Simulation summary

Formula  Space group  Functional  K0 [GPa]
orthorhombic Bi₂NiTeO₈  Cmmm  r2SCAN+U  151
monoclinic ScAg₂Zn₂  Cm  r2SCAN  97
orthorhombic TaCuSi  Pnma  r2SCAN  207
trigonal ordered W₀.₅Mo₀.₅SeS  P3m1  r2SCAN+rVV10  55